Computed values

Tersoff (force field) gives Ge3Si7 (R3m) (-1.6% biaxial strain in the (010) plane) an energy difference ΔE with respect to the unstrained lattice of 6.554 meV/atom and a mean in-plane normal stress in the tension-positive convention of -3.231 GPa.
PBE+D3(BJ) gives ordered MoS0.25Se0.75Te (P3m1) (biaxially strained by -0.8% in the (0001) plane) an energy difference ΔE with respect to the unstrained lattice of 1.968 meV/atom and a mean in-plane normal stress in the tension-positive convention of -1.646 GPa.